When cubic CsNbS3 [Pm-3m, #221] is calculated with r²SCAN, the heat of formation is -1.14 eV atom⁻¹.